Formula & Space group & Case & Functional & Remark & Result \\
\hline
platinum monosulfide (PtS) & #84 & -4.5% uniaxial strain along [110], other dimensions held & r²SCAN+rVV10 & - & strain energy E_s 28.78 meV/atom; uniaxial stress (tension positive) -12.47 GPa \\
CaRuNiO6 & #149 & on the lattice of BaRuNiO6 & LDA+U & - & near-Fermi-level density of states (DOS, window half-width ≈ 0.2 eV) 0.465 states/eV per atom; spin polarization P close to the Fermi level 62.64 %; max. atomic spin moment m_s 0.983 μ_B \\
Ga7P4As3 & R3m & - & mBEEF & doubtful: it includes the strain energy of another functional's geometry & ΔH_f -0.4 eV atom⁻¹ \\
Sr5MgSe5S & #8 & - & GGA-PBEsol & - & volume per atom 28 A^3/atom \\
In2GaBSb2P2 & #25 & - & HSE06 hybrid DFT & - & ΔH_f 0.0 eV atom⁻¹ \\
Sc3NiAu2 & #123 & on the lattice of Sc3NiZn2 & HSE06 hybrid DFT & - & near-Fermi-level density of states (DOS, window half-width ≈ 0.2 eV) 0.529 states/eV per atom \\
TiWRu4Al2 & P4/mmm & - & r2SCAN meta-GGA & - & theoretical density 10.26 g/cm^3; mean nearest-neighbor separation 2.623 angstrom; lattice parameter a 4.291 angstrom; c lattice constant 6.066 angstrom; average W-site bond length (8 nearest neighbors) 2.619 angstrom \\
Cu4Cd2SiGeS8 & Pm & - & WC & doubtful: it includes the strain energy of another functional's geometry & ΔH_f -0.5 eV atom⁻¹ \\
GaAl5Sb3As3 & #156 & - & GGA-PBEsol & - & VRH shear modulus G 31.12 GPa; Hill Young's modulus E_H 79.53 GPa; elastic modulus C11 103.2 GPa; elastic modulus C12 42.44 GPa; elastic modulus C13 29.77 GPa; elastic modulus C33 127.2 GPa \\
Al2In2NP3 & #8 & - & r2SCAN meta-GGA & - & ΔH_f -0.4 eV atom⁻¹ \\
Si4C3Ge & #215 & - & HSE12 & - & theoretical bandgap 0.0 eV \\
CsRb2InI6 & R3 & - & r2SCAN meta-GGA & without LO-TO splitting & top zone-centre optical mode 127 cm⁻¹ \\